Q: What does PET-OMAD-S (machine-learned potential) give for orthorhombic ScGe2 (scandium germanide) (Cmcm, no. 63) (+2.4% strain applied along the [001] axis)?
A: The wavenumber of the lowest-lying optical phonon at the Brillouin zone centre (negative if imaginary) is 77.32 cm^-1.

Task: estimate the DFT (r2SCAN) result for rhombohedral LuCuO2 (lutetium copper oxide) (R-3m, no. 166) (+2% biaxial strain parallel to (10-10), zero out-of-plane strain).
Answer: wavenumber of the lowest-lying optical phonon at the Brillouin zone centre (negative if imaginary) 110.8 cm^-1

Task: estimate the DFT (r2SCAN) result for rhombohedral SrCaZrPbO6 (R3, no. 146) (-0.8% strain applied along the [1-100] axis).
Answer: wavenumber of the lowest-lying optical phonon at the Brillouin zone centre (negative if imaginary) 105.1 cm^-1, mean clamped-ion dielectric constant 4.533 and long-wavelength refractive index n∞ averaged over polarisation directions 2.129

Q: What does r2SCAN+D3(BJ) give for triclinic CuAgS4O10 (P-1, no. 2) (remark: doubtful: it relaxed to a cell whose proportions differ from the given one's by over 8%)?
A: The wavenumber of the lowest-lying optical phonon at the Brillouin zone centre (negative if imaginary) is 42.87 cm^-1.

Task: estimate the DFT-PBEsol result for tetragonal ordered Zr4Al0.5Ga0.5 (P4/m, no. 83).
Answer: wavenumber of the lowest-lying optical phonon at the Brillouin zone centre (negative if imaginary) 31.66 cm^-1

Q: What does WC give for orthorhombic TaPt2 intermetallic (Immm, no. 71)?
A: The wavenumber of the lowest-lying optical phonon at the Brillouin zone centre (negative if imaginary) is 111.1 cm^-1.

Q: What does DFT-PBEsol give for tetragonal GaAlNAs (P-4m2, no. 115)?
A: The wavenumber of the lowest-lying optical phonon at the Brillouin zone centre (negative if imaginary) is 70.51 cm^-1.

Q: What does SevenNet-l3i5 (machine-learned potential) give for anti-ThCr2Si2-type La2BiO2 (+1.6% biaxial strain parallel to (001), zero out-of-plane strain)?
A: The wavenumber of the lowest-lying optical phonon at the Brillouin zone centre (negative if imaginary) is 45.44 cm^-1.

Task: estimate the DFT-PBEsol result for YTaAl4 (F-43m).
Answer: wavenumber of the lowest-lying optical phonon at the Brillouin zone centre (negative if imaginary) 108.4 cm^-1

Task: estimate the DFT-PBEsol result for rhombohedral Zr2InN (zirconium indium nitride) (R3m, no. 160).
Answer: wavenumber of the lowest-lying optical phonon at the Brillouin zone centre (negative if imaginary) 85.25 cm^-1, basal-plane ρe-ph at 300 K 23.80 micro-ohm cm, e-ph resistivity at 300 K (I ∥ c) 57.18 micro-ohm cm, dimensionless electron–phonon coupling λel-ph 0.355 and electronic MFP λe (T = 300 K) 6.426 nm

Task: estimate the DFT (r2SCAN) result for GaAl2N3 (Immm).
Answer: wavenumber of the lowest-lying optical phonon at the Brillouin zone centre (negative if imaginary) 196.8 cm^-1, Tr(κL)/3 at 300 K 27.71 W m⁻¹ K⁻¹ and average lattice thermal conductivity of the isotopically pure crystal at 300 K 27.92 W m⁻¹ K⁻¹

Task: estimate the PET-OMAD-S (machine-learned potential) result for 211 MAX phase Ta2AlC.
Answer: wavenumber of the lowest-lying optical phonon at the Brillouin zone centre (negative if imaginary) 60.32 cm^-1

Q: What does PET-MAD-S 1.6 (machine-learned potential) give for Hf2InN (P63/mmc) (+3% biaxial strain in the (11-20) plane, other dimensions held)?
A: The wavenumber of the lowest-lying optical phonon at the Brillouin zone centre (negative if imaginary) is 38.19 cm^-1.

Task: estimate the DFT (r2SCAN) result for cubic VFeCoAl intermetallic (F-43m, no. 216).
Answer: wavenumber of the lowest-lying optical phonon at the Brillouin zone centre (negative if imaginary) 241.8 cm^-1

Q: What does GFN1-xTB (tight binding) give for orthorhombic WGe5C6 (C222, no. 21) (pressurized to 12 GPa)?
A: The wavenumber of the lowest-lying optical phonon at the Brillouin zone centre (negative if imaginary) is 95.32 cm^-1.

Task: estimate the HSE06+D3(BJ) result for Y4O4I3Br (Cm).
Answer: wavenumber of the lowest-lying optical phonon at the Brillouin zone centre (negative if imaginary) 11.98 cm^-1

Q: What does hybrid DFT (HSE06) give for tetragonal Mg2SnSe4 (magnesium tin selenide) (I-42m, no. 121)?
A: The wavenumber of the lowest-lying optical phonon at the Brillouin zone centre (negative if imaginary) is 68.16 cm^-1.

Q: What does DFT-PBEsol give for tetragonal SrYRu2Si2 (strontium yttrium ruthenium silicide) (P4mm, no. 99)?
A: The wavenumber of the lowest-lying optical phonon at the Brillouin zone centre (negative if imaginary) is 111.2 cm^-1, the basal-plane ρe-ph at 300 K is 73.41 micro-ohm cm, the e-ph resistivity at 300 K (I ∥ c) is 48.08 micro-ohm cm, the dimensionless electron–phonon coupling λel-ph is 0.361 and the electronic MFP λe (T = 300 K) is 3.369 nm.

Task: estimate the hybrid DFT (HSE06) result for orthorhombic TiTaW4 intermetallic (Cmmm, no. 65).
Answer: wavenumber of the lowest-lying optical phonon at the Brillouin zone centre (negative if imaginary) 147.0 cm^-1

Task: estimate the DFT-PBEsol result for trigonal V6CO2 (P-31m, no. 162).
Answer: wavenumber of the lowest-lying optical phonon at the Brillouin zone centre (negative if imaginary) 165.7 cm^-1, basal-plane ρe-ph at 300 K 56.32 micro-ohm cm, e-ph resistivity at 300 K (I ∥ c) 40.51 micro-ohm cm, dimensionless electron–phonon coupling λel-ph 0.665 and electronic MFP λe (T = 300 K) 2.077 nm

Task: estimate the hybrid DFT (HSE06) result for cubic Laves phase TiCo2 (+5.4% [001]/[110] shear strain).
Answer: wavenumber of the lowest-lying optical phonon at the Brillouin zone centre (negative if imaginary) -103.4 cm^-1

Task: estimate the DFT-PBEsol result for trigonal LaAuZnP2 (lanthanum gold zinc phosphide) (P3m1, no. 156).
Answer: wavenumber of the lowest-lying optical phonon at the Brillouin zone centre (negative if imaginary) 53.68 cm^-1

Q: What does HISS give for ScZrSi2Bi2 (P4mm)?
A: The wavenumber of the lowest-lying optical phonon at the Brillouin zone centre (negative if imaginary) is 75.64 cm^-1.

Task: estimate the DFT (r2SCAN) result for rhombohedral Ge5SSe3Te (R3m, no. 160).
Answer: wavenumber of the lowest-lying optical phonon at the Brillouin zone centre (negative if imaginary) 35.11 cm^-1